Computed values

We ran r2SCAN+rVV10 on rev-vdW-DF2 geometries on an ordered monolayer of the carboxylic acid C9H18O2 (R-COOH → RCOO* + H*, R = octyl, H* on a surface anion) on bare MgO(100) surface (3.25 molecules per nm², 2 per cell) (remark: not checked against measurements) and found that its energy of reaction per attached molecule starting from the unfunctionalised substrate and the gas (negative if downhill) is -2.14 eV.